1. WNbMo2 (P2/m), on the lattice of TaNbMo2: PBEsol mean nearest-neighbour distance 2.739 Å, average nearest-neighbor distance at the 8-coordinate W site 2.763 Å
2. trigonal gallium aluminum nitride (GaAlN2) (P3m1), (0001)-plane biaxial strain: +3%, cell clamped out of plane: PBEsol mean nearest-neighbour distance 1.942 Å, shortest Ga–X distance (X in the first shell) 1.976 Å, longest Ga bond length in the first coordination shell 1.984 Å
3. CsAuBr3 (I4/mmm), on the lattice of CsAuI3: PBEsol mean nearest-neighbour distance 2.783 Å
4. GaAl2PN4 (I-42m), on the lattice of GaAl2BN4: PBEsol mean nearest-neighbour distance 1.740 Å, average nearest-neighbor distance at the 4-coordinate P site 1.648 Å